Formula; Symmetry; Theory; ρ [g/cc]; Formation energy with respect to competing phases [meV per atom]; Cohesive energy per atom [eV per atom]; N(EF) [per eV per atom]
Mo5Si2As; Fmmm; r²SCAN; 8.77; 82; 5.33; 0.83